{"formula": "low-density amorphous InGaZnO4 (5.53 g/cm³)", "case": "Zn atom (bonded to 4 O at 1.92 to 1.98 Å), quenched structure 4, no defects", "xc": "HSE06 on r²SCAN geometries", "remark": "such values missed their lab check; a learned potential made the glass", "C_Q (e²qQ/h) of ⁶⁷Zn [MHz]": 16.9}